First-principles data

Within PBEsol ΔSCF on r²SCAN+rVV10 geometries, a Mo atom (in MoO2; bonded to 2 O, and to 3 O of the surface) of the adsorbed product of the step O-H* + O-MoO2Cl* → (O)2MoO2* + HCl (earlier: MoO2Cl2 binds at O-H and loses Cl as HCl) on hydroxyl-covered monoclinic HfO$_{2}$($\bar{1}$11) with OH densities of 2.3 nm⁻² (terminal) and 2.3 nm⁻² (bridging) (adsorption density 0.76 nm⁻²) (remark: its lab check passed, but had no case like this; its calibration, in a metal, may not carry over; the product may have lower forms; functionals disagree widely; less sure for a transition metal in a compound) is found to have a core-level Mo 3d5/2 binding energy (from the vacuum level of the adsorbate-free surface, calibrated to one measured line) of 236.53 eV.

the gas-phase reaction Si(CH3)2(N(CH3)2)2 + Si(NH2)(OSiH3)3 → Si(CH3)2(NH2)(N(CH3)2) + Si(OSiH3)3(N(CH3)2) (second reactant: a molecular model of an amino group on oxide; surface modeled: silicon oxynitride) was studied in ωB97M-V//ωB97X-D3(BJ) (remark: not checked against measurements), where its reaction enthalpy at 298 K equals -0.3 kJ/mol, its Gibbs energy of reaction at 100 °C and 1 bar equals -2.3 kJ/mol, its Gibbs energy of reaction at 200 °C and 1 bar equals -3.1 kJ/mol, its Gibbs energy of reaction at 300 °C and 1 bar equals -3.9 kJ/mol and its Gibbs energy of reaction at 400 °C and 1 bar equals -4.7 kJ/mol.

Within transition-state theory on ωB97M-V//r²SCAN+rVV10, the reaction O-H* + Si2Cl6 → O-Si(SiCl3)Cl2* + HCl (first ligand exchange; SiCl3 = trichlorosilyl) on OH- and H-covered GaAs(110), each outermost Ga bearing one OH and each outermost As one H (1.35 nm² surface cell) (remark: r2SCAN+rVV10 missed its lab check on barriers; a lower path may exist) is found to have a log10 of the rate constant of crossing the barrier in s⁻¹ (from the adsorbed state, 400 °C) of 12.2.

Within harmonic transition-state theory on optB88-vdW//rev-vdW-DF2, the reaction Cu(hfac)(cod)* → Cu(CF3C(O)CC(CF3)O)(cod)* + H* on Al-terminated θ-CuAl2(001) precovered with 1.6 hfac per nm² (1.83 nm² cell, cod: 1,5-cyclooctadiene, hfac: hexafluoroacetylacetonate) (remark: the same calculation in rev-vdW-DF2 missed its lab check on clean surfaces' barriers; the surface itself rearranges; the layer rearranges into a higher form than its reference, and a lower one may exist; may be too fast, as any rise to the separated fragments isn't counted) is found to have a log10 of the reaction probability per collision from the gas (300 °C, if the layer doesn't block it) of 0.0.

The Cl–Ga complex (ClC–GaSi) in 4H-silicon carbide (4H, q = 0, Si site (4 × C at 1.89–1.90 Å) + C site (4 × Si at 1.88–1.90 Å)) was studied in r²SCAN (remark: such values missed their lab check), where its initial-state C 1s binding-energy shift from the perfect crystal (one atom 2.4 Å from the defect's centre, the lower in value of 2 sorts there) equals -0.22 eV, its initial-state C 1s binding-energy shift from the perfect crystal (mean over 2 atoms 2.4 Å from the defect's centre, the higher in value of 2 sorts there) equals -0.14 eV, its initial-state C 1s binding-energy shift from the perfect crystal (one atom 3.3 Å from the defect's centre, the lower in value of 2 sorts there) equals 0.01 eV, its initial-state C 1s binding-energy shift from the perfect crystal (mean over 4 atoms 3.3 Å from the defect's centre, the higher in value of 2 sorts there) equals 0.41 eV, its initial-state C 1s binding-energy shift from the perfect crystal (mean over 2 atoms 4.0 Å from the defect's centre) equals 0.40 eV and its initial-state C 1s binding-energy shift from the perfect crystal (one atom 4.1 Å from the defect's centre) equals 0.01 eV.

The etch step (*O)3SiF + HF(g) → (*O)2SiF2 + *OH (HF breaking the Si-O back bond; once the site has reacted with 1 HF) on bare α-quartz SiO$_{2}$(0001) closed by siloxane bridges (1.44 nm² surface cell) was studied in r²SCAN+rVV10 (remark: charges from the smooth valence density), where its Bader charge of the reacting Si atom at the transition state equals 3.28 e, its Bader charge of the reacting O atom at the transition state equals -1.56 e, its Bader charge of the reacting F atom at the transition state equals -0.79 e and its Bader charge of the reacting H atom at the transition state equals 0.70 e.

the gas-phase dissociative ionization e⁻ + Nb(O)HEt2 → Nb(O)Et2⁺ + H + 2 e⁻ was studied in ωB97M-V//ωB97X-D3(BJ) (remark: not checked against measurements), where its thermochemical threshold energy at 0 K equals 9.44 eV.

Within r²SCAN, an O atom (bonded to 2 In, 1 Ga and 1 Zn; 3.76 Å from the defect) at interstitial H (charge +1; as a hydroxyl; nearest metals In at 2.4 Å, Zn at 2.6 Å, In at 2.6 Å, In at 2.9 Å and Ga at 3.0 Å) in amorphous indium gallium zinc oxide with an atomic ratio of In:Ga:Zn = 3:1:1 (remark: such values missed their lab check; a learned potential made the glass) is found to have a quadrupole coupling C_Q of ¹⁷O of -2.10 MHz and a field-gradient asymmetry η of 0.41.

The etch step (*N)2SiF2 + HF(g) + H2O(g) → (*N)SiF3 + *NH + H2O(g) (HF breaking the Si-N back bond, with H2O as the proton's relay; once the site has reacted with 1 HF) on β-Si3N4(10-10) with 4.5 NH2 and 4.5 NH per nm² (1.32 nm² cell) was studied in transition-state theory on rev-vdW-DF2//r²SCAN+rVV10 (remark: r2SCAN+rVV10 missed its lab check on barriers; a lower path may exist), where its log10 of the rate constant of crossing the barrier in s⁻¹ (from the adsorbed state, 25 °C) equals -22.0, its log10 of the rate constant of crossing the barrier in s⁻¹ (from the adsorbed state, 250 °C) equals -7.0 and its log10 of the rate constant of crossing the barrier in s⁻¹ (from the adsorbed state, 600 °C) equals 0.9.

Within DD-r²SCAN + one-dimensional multiphonon theory with HSE06 coupling, a C substitutional on O (CO) in A-lanthanum oxide (M$_{tot}$ = 1 μ_B at q = +1, M$_{tot}$ = 2 μ_B at q = 0, metastable state at q = 0) (remark: one charge is never the lowest (negative U); from an extrapolated curve; near or past the s-wave limit, so it only shows fast capture; such values missed their lab check badly, and real capture can be far faster) is found to have a direct multiphonon capture cross-section at 300 K (electron capture at charge +1) of 1e-13 cm².

Within r²SCAN, a Zn atom (bonded to 4 O; 2.48 Å from the defect) at interstitial H (charge -1; as a hydroxyl; nearest metals Zn at 2.5 Å, Zn at 2.6 Å, Zn at 2.7 Å, In at 2.9 Å and Zn at 3.2 Å) in amorphous In-Zn oxide (In:Zn = 1:1) (remark: not checked against measurements; a learned potential made the glass; it may ionize in a larger cell; metals trap two of the electrons, and in HSE06 such forms are almost never as stable as charge +1; without the cell's charged background, about 0.2 eV higher per unit of positive charge; with the core hole its sign may differ) is found to have an initial-state Zn 1s binding-energy shift (relative to its element's mean in the defect-free film) of 0.29 eV and an initial-state Zn 1s binding-energy shift (relative to the same atom without the defect) of 0.06 eV.

Within r²SCAN, an In atom (bonded to 6 O; 3.85 Å from the defect) at an O vacancy holding one H (charge +1; as H on metal; the missing O was bonded to 4 In; nearest metals In at 2.2 Å, In at 2.2 Å, In at 2.5 Å, In at 2.6 Å and Ga at 3.6 Å) in amorphous In-Ga oxide (In:Ga = 2:1) (remark: not checked against measurements; a learned potential made the glass; without the cell's charged background, about 0.2 eV higher per unit of positive charge; with the core hole its sign may differ) is found to have an initial-state In 1s binding-energy shift (relative to its element's mean in the defect-free film) of -0.29 eV and an initial-state In 1s binding-energy shift (relative to the same atom without the defect) of -0.01 eV.

Ba on Al's site in MgAl2O4 spinel (space group Fd-3m) was studied in DD-RSH-CAM (remark: a lower state may be missing; a further charge may be stable; this method missed its lab check), where its highest stable charge equals 2 e and its lowest stable charge equals -1 e.

Within RPBE//rev-vdW-DF2, the reaction TiCpCl3* → TiCpCl2* + Cl* on Al-terminated Al3Ti(110) precovered with 17.1 H per nm² (surface cell area 1.4 nm²) (remark: the layer rearranges into a higher form than its reference, and a lower one may exist; the search may have missed a lower arrangement of the layer; it binds differently on the clean surface) is found to have an energy of the transition state less that on the clean surface, both relative to the gas of -0.11 eV.

A Tc substitutional on Ti (TcTi) in rutile (titanium dioxide) (charge 0, spin 3/2, about D2h symmetry, nucleus: O with 2 Ti at 1.94 to 1.96 Å and 1 Tc at 1.99 Å, 1.99 Å from the atom with the most spin, mean of 4 alike) was studied in PBEsol on HSE06 geometries (remark: the sign means little, as η is near 1), where its quadrupole coupling eQVzz/h of ¹⁷O equals -2.34 MHz.

Within r²SCAN, an Os substitutional on Al (OsAl) in w-aluminum nitride (spin-polarized, total moment 1 μB at charge state +2 and 0 μB at charge state +1) (remark: such values missed their lab check) is found to have a relaxation energy (charge +2, from the geometry of charge +1) of 0.61 eV, a Huang Rhys factor (charge +2, from the geometry of charge +1) of 12, an effective phonon energy (charge +2, along the +2/+1 configuration coordinate) of 40 meV, a relaxation energy (charge +1, from the geometry of charge +2) of 0.64 eV, a Huang Rhys factor (charge +1, from the geometry of charge +2) of 12 and an effective phonon energy (charge +1, along the +2/+1 configuration coordinate) of 41 meV.